DFT results

Task: estimate the r²SCAN+SOC result for the PdTa(110) surface (P4/mmm, tetragonal) (3.9 Å film).
Answer: electronic density of states near the Fermi level (within about 0.2 eV) 0.963 states/eV per atom

Task: estimate the r²SCAN+D3(BJ)-ATM+SOC result for the neutral Ge vacancy (site 2 of 2) in ordered Sn0.25Ge0.75Se2 (C2, monoclinic) (36-atom cell, from the pure elements) (remark: doubtful: it includes the strain energy of another functional's geometry).
Answer: formation energy E_f 2.66 eV

Task: estimate the r²SCAN+rVV10 result for BiGe2Sb3Te8 (Pm, monoclinic).
Answer: harmonic average of the effective mass of holes over crystal directions 0.101 m0 and mixing enthalpy with respect to R-3m GeBi2Te4 and R-3m GeSb2Te4 0.471 meV atom⁻¹

Task: estimate the r2SCAN result for a neutral O interstitial in PbSiO3 (P2/c) (60-atom cell, from the pure elements).
Answer: formation energy E_f 1.57 eV